Computed values

| Formula | Symmetry | Case | Functional | Remark | Result |
|---|---|---|---|---|---|
| Y4CuZn | P4/mmm | - | AM05 | doubtful: it includes the strain energy of another functional's geometry | formation enthalpy -0.15 eV per atom |
| Sc2PdSi2 | C2/m | -1.2% uniaxial strain along [001] | DFT (r2SCAN) | doubtful: the average over energy may be far from the value at the Fermi level itself, and can even change the other way | N(E) within ~0.2 eV of EF 0.666 states/eV per atom |